Calculated properties

Mn₃CrNb₂ (R3̄m) was studied in r²SCAN, where its worst-axis resistivity scaling figure of merit ρ_0 × λ equals 15.1 ×10⁻¹⁶ Ω m² and its transport spin polarization P_t equals -12 %.